Computed values

crystal  case  theory  remark  transition level below conduction band (0/-2) [eV]
O_i in low-density a-InGaZnO4 (ρ = 5.53 g/cm³)  site relaxing to a peroxide at q = 0, d(O–Zn) = 1.96 Å and d(O–In) = 2.13 Å on the first O, d(O–In) = 2.18, 2.24, 2.33 Å on the second  HSE06 (relaxed in HSE06)  a learned potential made the glass; not checked against measurements, and a related check on crystals missed; the RPA puts such levels lower in energy; one site in one model; includes a lasting rearrangement of the glass  0.74